Relaxed structures from a DFT study of the ligand transfer F* + CCl4 → Cl* + CFCl3, which hands Cl to the added Al atom (originally bonded to 5 F) on α-AlF3(01-12) with one added AlF3 unit

They can include metastable forms and reference structures, such as a clean host or a free molecule. Learned potentials proposed many of the starting structures, and made any amorphous part.

A slab (Al49CCl4F147), relaxed in r2SCAN+rVV10 with the first 56 atoms held:
201
Lattice="13.872 0 0 0.5614 13.8607 0 0 0 27.5" pbc="T T F"
F 6.68 0.451 6
F 13.616 0.451 6.001
F 3.353 3.916 6
F 10.285 3.914 6.001
F 6.958 7.379 6.001
F 13.898 7.383 6
F 3.633 10.847 6
F 10.57 10.849 6
F 1.965 0.369 7.363
F 8.901 0.369 7.363
F 3.991 1.794 7.396
F 10.927 1.794 7.397
F 5.574 3.834 7.363
F 12.509 3.834 7.362
F 0.663 5.26 7.395
F 7.6 5.259 7.396
F 2.246 7.3 7.363
F 9.181 7.299 7.362
F 4.272 8.725 7.396
F 11.207 8.725 7.395
F 5.854 10.765 7.363
F 12.791 10.765 7.363
F 0.944 12.19 7.396
F 7.88 12.19 7.396
Al 0.153 0.141 7.579
Al 7.089 0.141 7.579
Al 3.762 3.606 7.579
Al 10.697 3.606 7.58
Al 0.434 7.072 7.579
Al 7.37 7.071 7.579
Al 4.042 10.536 7.579
Al 10.978 10.537 7.579
Al 3.605 0.18 7.966
Al 10.541 0.18 7.967
Al 0.277 3.646 7.966
Al 7.214 3.645 7.967
Al 3.886 7.111 7.966
Al 10.822 7.111 7.965
Al 0.559 10.576 7.966
Al 7.494 10.576 7.966
F 6.93 1.913 8.076
F 13.866 1.913 8.076
F 2.002 3.298 8.083
F 8.938 3.297 8.086
F 3.603 5.378 8.076
F 10.539 5.378 8.075
F 5.611 6.763 8.085
F 12.546 6.763 8.082
F 7.211 8.843 8.075
F 14.147 8.843 8.077
F 2.283 10.227 8.084
F 9.219 10.228 8.083
F 3.883 12.308 8.076
F 10.819 12.308 8.077
F 5.891 13.693 8.084
F 12.827 13.693 8.084
F 11.033 3.351 9.421
F 7.745 6.804 9.424
F 0.799 6.854 9.436
F 4.42 10.25 9.417
F 11.35 10.275 9.43
F 8.043 13.735 9.424
F 4.097 3.345 9.455
F 1.081 13.774 9.453
F 3.293 0.621 9.603
F 10.249 0.603 9.623
F 13.88 4.038 9.604
F 6.95 4.063 9.625
F 3.562 7.527 9.613
F 10.514 7.541 9.615
F 14.116 10.943 9.625
F 7.179 10.995 9.618
F 5.477 0.59 10.847
F 4.566 12.385 10.83
F 12.406 0.615 10.94
F 7.651 2.009 10.91
F 4.272 5.462 10.88
F 11.201 5.493 10.894
F 5.723 7.515 10.866
F 12.664 7.585 10.932
F 7.869 8.943 10.895
F 2.405 10.968 10.879
F 9.337 10.998 10.888
F 11.499 12.415 10.89
F 0.688 2.013 11.042
F 9.073 4.09 10.978
F 0.946 8.931 11.007
Al 7.224 0.274 11.142
F 2.127 4.047 11.059
Al 7.471 7.199 11.14
Al 4.155 10.654 11.131
Al 11.092 10.68 11.147
Al 0.285 0.254 11.213
Al 3.906 3.722 11.209
Al 10.812 3.743 11.15
Al 0.537 7.204 11.189
Al 3.761 0.255 11.302
Al 0.373 3.763 11.328
Al 4.009 7.187 11.341
Al 10.69 0.286 11.367
Al 7.358 3.736 11.383
Al 10.947 7.227 11.352
Al 0.689 10.667 11.375
Al 7.625 10.673 11.356
F 12.505 3.364 11.489
F 13.951 5.524 11.474
F 3.516 2.002 11.642
F 10.4 2.046 11.631
F 5.636 3.353 11.562
F 7.083 5.5 11.625
F 2.261 6.852 11.607
F 9.191 6.889 11.606
F 3.771 8.957 11.612
F 10.677 8.988 11.62
F 5.871 10.348 11.618
F 12.8 10.345 11.636
F 7.38 12.437 11.62
F 14.301 12.407 11.569
F 2.587 13.765 11.585
F 9.495 13.8 11.621
F 6.896 0.733 12.89
F 3.835 4.186 12.942
F 10.688 4.206 12.931
F 7.136 7.653 12.875
F 3.846 11.129 12.875
F 10.775 11.159 12.886
F 0.028 0.509 12.969
F 14.143 7.454 13.002
F 4.792 13.744 12.989
F 11.069 0.003 13.088
F 7.694 3.487 13.129
F 0.396 3.808 13.079
F 4.39 6.924 13.06
F 11.332 6.966 13.071
F 7.999 10.398 13.085
F 1.087 10.471 13.103
F 2.204 0.644 14.24
F 4.344 2.038 14.302
F 9.285 7.604 14.312
F 9.062 0.628 14.418
F 11.235 2.163 14.38
F 2.357 7.516 14.442
F 4.512 9.04 14.391
F 11.464 9.11 14.429
F 5.981 11.003 14.45
F 12.929 11.089 14.448
F 8.135 12.53 14.428
Al 7.324 0.407 14.534
F 2.23 3.377 14.484
F 7.869 5.602 14.497
Al 7.556 7.335 14.521
Al 4.239 10.773 14.52
Al 11.187 10.848 14.535
Al 10.92 3.881 14.616
F 1.3 12.517 14.591
Al 3.922 0.338 14.721
Al 0.446 0.394 14.73
F 13.898 2.112 14.712
Al 3.979 3.78 14.697
F 5.73 4.062 14.65
Al 0.624 7.319 14.736
Al 10.851 0.414 14.914
Al 0.532 3.779 14.871
F 0.856 5.535 14.873
Al 4.128 7.272 14.877
Al 11.016 7.367 14.879
Al 7.757 10.775 14.925
Al 7.491 3.845 15.004
Al 0.819 10.804 14.954
F 5.673 0.067 15.124
F 9.298 3.514 15.115
F 12.62 4.121 15.108
F 3.744 5.501 15.101
F 10.689 5.567 15.087
F 5.928 6.987 15.078
F 12.796 7.056 15.148
F 0.458 9.031 15.055
F 2.637 10.456 15.149
F 9.557 10.497 15.11
F 4.129 12.458 15.113
F 12.614 0.059 15.152
F 7.193 2.026 15.189
F 7.436 8.973 15.153
F 11.042 12.48 15.168
F 1.084 0.816 16.408
F 3.511 0.842 16.38
F 3.602 3.264 16.411
F 10.614 7.767 16.447
F 10.531 0.901 16.477
F 3.893 7.714 16.473
F 7.465 11.2 16.507
F 1.047 3.38 16.562
F 7.348 4.233 16.614
F 0.508 11.098 16.565
Al 2.303 2.08 16.972
Cl 1.339 7.202 17.295
Cl 12.735 5.797 18.041
Cl 12.923 8.684 18.308
C 13.769 7.168 18.44
F 2.336 2.048 18.6
Cl 0.577 6.958 20.045

A slab (Al49CCl4F147), relaxed in r2SCAN+rVV10 with the first 56 atoms held:
201
Lattice="13.872 0 0 0.5614 13.8607 0 0 0 27.5" pbc="T T F"
F 6.68 0.451 6
F 13.616 0.451 6.001
F 3.353 3.916 6
F 10.285 3.914 6.001
F 6.958 7.379 6.001
F 13.898 7.383 6
F 3.633 10.847 6
F 10.57 10.849 6
F 1.965 0.369 7.363
F 8.901 0.369 7.363
F 3.991 1.794 7.396
F 10.927 1.794 7.397
F 5.574 3.834 7.363
F 12.509 3.834 7.362
F 0.663 5.26 7.395
F 7.6 5.259 7.396
F 2.246 7.3 7.363
F 9.181 7.299 7.362
F 4.272 8.725 7.396
F 11.207 8.725 7.395
F 5.854 10.765 7.363
F 12.791 10.765 7.363
F 0.944 12.19 7.396
F 7.88 12.19 7.396
Al 0.153 0.141 7.579
Al 7.089 0.141 7.579
Al 3.762 3.606 7.579
Al 10.697 3.606 7.58
Al 0.434 7.072 7.579
Al 7.37 7.071 7.579
Al 4.042 10.536 7.579
Al 10.978 10.537 7.579
Al 3.605 0.18 7.966
Al 10.541 0.18 7.967
Al 0.277 3.646 7.966
Al 7.214 3.645 7.967
Al 3.886 7.111 7.966
Al 10.822 7.111 7.965
Al 0.559 10.576 7.966
Al 7.494 10.576 7.966
F 6.93 1.913 8.076
F 13.866 1.913 8.076
F 2.002 3.298 8.083
F 8.938 3.297 8.086
F 3.603 5.378 8.076
F 10.539 5.378 8.075
F 5.611 6.763 8.085
F 12.546 6.763 8.082
F 7.211 8.843 8.075
F 14.147 8.843 8.077
F 2.283 10.227 8.084
F 9.219 10.228 8.083
F 3.883 12.308 8.076
F 10.819 12.308 8.077
F 5.891 13.693 8.084
F 12.827 13.693 8.084
F 11.04 3.352 9.423
F 0.811 6.844 9.406
F 7.744 6.802 9.421
F 4.417 10.25 9.417
F 11.351 10.273 9.43
F 4.092 3.346 9.456
F 8.028 13.75 9.455
F 1.084 13.781 9.456
F 3.309 0.623 9.605
F 10.253 0.602 9.624
F 13.877 4.02 9.609
F 6.948 4.051 9.626
F 3.557 7.529 9.611
F 10.498 7.541 9.611
F 7.181 10.996 9.618
F 14.118 10.952 9.624
F 4.567 12.384 10.829
F 5.486 0.597 10.905
F 12.411 0.615 10.934
F 4.26 5.465 10.876
F 11.197 5.494 10.89
F 5.718 7.515 10.858
F 12.653 7.59 10.886
F 7.87 8.941 10.885
F 2.404 10.967 10.889
F 9.341 10.999 10.893
F 11.512 12.411 10.89
F 7.648 2.003 10.956
F 9.072 4.088 10.97
F 0.947 8.935 10.965
F 0.684 2.024 11.082
F 2.118 4.056 11.066
Al 0.53 7.214 11.129
Al 7.466 7.199 11.134
Al 4.157 10.654 11.131
Al 11.095 10.681 11.149
Al 0.286 0.254 11.214
Al 7.231 0.269 11.21
Al 3.901 3.723 11.209
Al 10.809 3.742 11.151
Al 3.764 0.256 11.306
Al 0.368 3.776 11.343
Al 4.004 7.188 11.34
Al 10.939 7.228 11.344
Al 10.694 0.283 11.366
Al 7.355 3.734 11.383
F 13.939 5.542 11.436
Al 0.689 10.664 11.378
Al 7.627 10.67 11.354
F 12.506 3.375 11.512
F 3.506 2.006 11.641
F 10.407 2.045 11.629
F 5.629 3.362 11.565
F 7.079 5.502 11.614
F 2.245 6.86 11.595
F 9.185 6.891 11.608
F 3.767 8.956 11.611
F 10.677 8.988 11.619
F 5.871 10.341 11.615
F 12.804 10.335 11.634
F 7.38 12.424 11.638
F 14.307 12.4 11.58
F 2.586 13.766 11.577
F 9.512 13.785 11.627
F 3.819 4.19 12.938
F 10.68 4.214 12.931
F 14.095 7.492 12.927
F 7.129 7.662 12.866
F 3.843 11.124 12.873
F 10.794 11.155 12.894
F 0.022 0.497 12.964
F 6.962 0.679 12.986
F 4.771 13.735 12.989
F 11.083 0.001 13.085
F 7.7 3.497 13.12
F 0.385 3.922 13.105
F 4.391 6.921 13.055
F 11.323 6.967 13.062
F 1.065 10.418 13.116
F 8.009 10.383 13.08
F 2.193 0.642 14.233
F 4.315 2.045 14.297
F 9.096 0.64 14.45
F 11.248 2.172 14.363
F 7.86 5.609 14.413
F 2.335 7.486 14.356
F 9.278 7.601 14.362
F 4.512 9.034 14.39
F 11.456 9.096 14.418
F 5.98 11.006 14.429
F 2.216 3.412 14.492
Al 7.537 7.329 14.511
Al 4.243 10.77 14.517
Al 11.188 10.837 14.547
F 12.939 11.035 14.493
F 8.14 12.501 14.467
Al 10.919 3.881 14.614
F 5.718 4.073 14.633
Al 0.608 7.318 14.604
F 1.295 12.501 14.581
Al 3.912 0.335 14.712
Al 0.447 0.389 14.717
Al 7.357 0.394 14.707
F 13.919 2.126 14.675
Al 3.973 3.783 14.691
Al 10.867 0.417 14.905
Al 0.525 3.8 14.894
Al 4.106 7.271 14.879
Al 11.018 7.363 14.884
Al 7.752 10.756 14.911
Al 7.486 3.875 14.97
F 0.866 5.584 15.016
Al 0.835 10.782 14.979
F 5.635 0.074 15.111
F 12.627 0.052 15.13
F 9.299 3.524 15.12
F 12.62 4.128 15.133
F 3.735 5.499 15.099
F 10.692 5.568 15.081
F 5.91 6.983 15.091
F 12.815 7.043 15.104
F 7.413 8.963 15.126
F 2.643 10.443 15.141
F 9.559 10.485 15.117
F 4.117 12.451 15.111
F 7.185 2.087 15.181
F 0.519 8.964 15.157
F 11.058 12.475 15.172
F 1.059 0.819 16.402
F 3.48 0.832 16.37
F 3.591 3.257 16.41
F 3.775 7.719 16.449
F 10.643 0.918 16.481
F 10.708 7.745 16.475
F 7.435 11.092 16.511
F 1.031 3.37 16.577
F 7.354 4.37 16.557
F 0.545 11.094 16.586
Al 2.285 2.069 16.965
Cl 8.341 13.686 17.175
Cl 5.926 1.894 18.133
Cl 8.769 2.319 18.41
C 7.483 1.16 18.452
F 2.372 2.036 18.593
Cl 7.46 0.293 19.979

A slab (Al49CCl4F147), relaxed in r2SCAN+rVV10 with the first 56 atoms held:
201
Lattice="13.872 0 0 0.5614 13.8607 0 0 0 27.5" pbc="T T F"
F 6.68 0.451 6
F 13.616 0.451 6.001
F 3.353 3.916 6
F 10.285 3.914 6.001
F 6.958 7.379 6.001
F 13.898 7.383 6
F 3.633 10.847 6
F 10.57 10.849 6
F 1.965 0.369 7.363
F 8.901 0.369 7.363
F 3.991 1.794 7.396
F 10.927 1.794 7.397
F 5.574 3.834 7.363
F 12.509 3.834 7.362
F 0.663 5.26 7.395
F 7.6 5.259 7.396
F 2.246 7.3 7.363
F 9.181 7.299 7.362
F 4.272 8.725 7.396
F 11.207 8.725 7.395
F 5.854 10.765 7.363
F 12.791 10.765 7.363
F 0.944 12.19 7.396
F 7.88 12.19 7.396
Al 0.153 0.141 7.579
Al 7.089 0.141 7.579
Al 3.762 3.606 7.579
Al 10.697 3.606 7.58
Al 0.434 7.072 7.579
Al 7.37 7.071 7.579
Al 4.042 10.536 7.579
Al 10.978 10.537 7.579
Al 3.605 0.18 7.966
Al 10.541 0.18 7.967
Al 0.277 3.646 7.966
Al 7.214 3.645 7.967
Al 3.886 7.111 7.966
Al 10.822 7.111 7.965
Al 0.559 10.576 7.966
Al 7.494 10.576 7.966
F 6.93 1.913 8.076
F 13.866 1.913 8.076
F 2.002 3.298 8.083
F 8.938 3.297 8.086
F 3.603 5.378 8.076
F 10.539 5.378 8.075
F 5.611 6.763 8.085
F 12.546 6.763 8.082
F 7.211 8.843 8.075
F 14.147 8.843 8.077
F 2.283 10.227 8.084
F 9.219 10.228 8.083
F 3.883 12.308 8.076
F 10.819 12.308 8.077
F 5.891 13.693 8.084
F 12.827 13.693 8.084
F 11.038 3.353 9.425
F 0.811 6.845 9.407
F 7.745 6.799 9.419
F 4.417 10.25 9.417
F 11.352 10.275 9.431
F 4.09 3.345 9.455
F 8.029 13.747 9.452
F 1.084 13.783 9.459
F 3.31 0.62 9.607
F 10.255 0.602 9.625
F 13.881 4.017 9.61
F 6.947 4.054 9.624
F 3.556 7.529 9.611
F 10.498 7.541 9.611
F 7.179 11 9.615
F 14.116 10.952 9.624
F 4.567 12.383 10.833
F 5.486 0.595 10.903
F 12.412 0.616 10.939
F 7.648 2.002 10.945
F 4.259 5.463 10.876
F 11.197 5.495 10.892
F 5.718 7.513 10.854
F 12.653 7.591 10.889
F 7.869 8.941 10.876
F 2.403 10.965 10.886
F 9.341 11.001 10.886
F 11.512 12.413 10.893
F 9.071 4.089 10.972
F 0.946 8.935 10.966
F 0.686 2.023 11.09
F 2.119 4.055 11.072
Al 0.531 7.214 11.129
Al 7.466 7.199 11.13
Al 4.156 10.653 11.131
Al 11.094 10.683 11.15
Al 0.287 0.254 11.22
Al 7.231 0.268 11.204
Al 3.901 3.721 11.208
Al 10.809 3.744 11.154
Al 3.765 0.254 11.31
Al 0.368 3.776 11.347
Al 4.005 7.186 11.34
Al 10.939 7.23 11.345
Al 7.627 10.669 11.347
Al 10.695 0.285 11.369
Al 7.355 3.732 11.376
F 13.939 5.542 11.435
Al 0.688 10.664 11.378
F 12.506 3.374 11.511
F 3.507 2.004 11.643
F 10.405 2.047 11.631
F 5.63 3.358 11.559
F 7.079 5.5 11.612
F 2.246 6.86 11.595
F 9.184 6.892 11.608
F 3.768 8.954 11.611
F 10.675 8.99 11.618
F 5.872 10.34 11.612
F 12.802 10.337 11.635
F 7.382 12.424 11.636
F 14.306 12.401 11.581
F 2.588 13.765 11.582
F 9.512 13.787 11.628
F 3.827 4.187 12.938
F 10.684 4.216 12.934
F 14.097 7.492 12.928
F 7.129 7.666 12.858
F 3.832 11.121 12.871
F 10.789 11.159 12.896
F 0.024 0.494 12.972
F 6.955 0.685 12.979
F 4.778 13.734 12.996
F 11.083 0.005 13.089
F 7.696 3.477 13.112
F 0.379 3.925 13.11
F 4.394 6.922 13.055
F 11.319 6.97 13.065
F 1.061 10.421 13.117
F 8.022 10.38 13.068
F 2.2 0.633 14.244
F 4.319 2.039 14.3
F 9.091 0.643 14.441
F 11.25 2.177 14.362
F 7.858 5.602 14.365
F 2.339 7.486 14.358
F 9.278 7.592 14.377
F 4.514 9.032 14.402
F 11.443 9.102 14.415
F 5.978 11.006 14.372
F 2.217 3.412 14.484
Al 7.536 7.321 14.5
Al 4.244 10.768 14.513
F 12.933 11.034 14.497
F 8.132 12.503 14.461
Al 10.922 3.885 14.619
F 5.719 4.065 14.628
Al 0.612 7.317 14.604
Al 11.18 10.844 14.551
F 1.288 12.503 14.591
Al 3.92 0.331 14.724
Al 0.449 0.391 14.727
Al 7.359 0.396 14.69
F 13.924 2.127 14.679
Al 3.972 3.778 14.691
Al 10.863 0.426 14.91
Al 0.529 3.8 14.9
Al 7.488 3.874 14.948
Al 4.109 7.265 14.881
Al 11.021 7.366 14.889
Al 7.739 10.75 14.889
F 0.869 5.585 15.02
Al 0.832 10.782 14.982
F 5.649 0.076 15.131
F 12.624 0.066 15.148
F 9.295 3.526 15.109
F 12.623 4.128 15.139
F 3.737 5.495 15.095
F 10.695 5.57 15.09
F 5.915 6.971 15.088
F 12.817 7.046 15.101
F 7.408 8.958 15.103
F 2.642 10.448 15.139
F 9.547 10.5 15.125
F 4.132 12.445 15.12
F 7.183 2.082 15.191
F 0.523 8.963 15.157
F 11.06 12.484 15.175
F 1.071 0.82 16.406
F 3.5 0.832 16.385
F 3.594 3.255 16.408
F 10.608 0.95 16.476
F 7.362 4.428 16.523
F 3.784 7.703 16.455
F 10.725 7.761 16.479
F 7.361 11.068 16.479
F 1.043 3.37 16.578
F 0.54 11.089 16.59
Al 2.301 2.07 16.978
Cl 8.408 13.496 17.206
Cl 8.106 2.409 18.156
F 2.345 2.028 18.606
C 8.129 0.753 18.669
Cl 9.654 0.287 19.385
Cl 6.797 0.423 19.774
